Calculated properties

DFT-r2SCAN predicts that a Zn atom (bonded to 4 O at 1.87 to 2.15 Å) in am-InGaZnO4 (defect-free, quenched sample 1) (remark: such values missed their lab check; a learned potential made the glass) has a ⁶⁷Zn C_Q of 32.7 MHz and an electric field gradient asymmetry parameter of 0.85.